First-principles data

| compound | space group | theory | bulk modulus [GPa] |
|---|---|---|---|
| TiNiIn | P63/mmc | r2SCAN | 138 |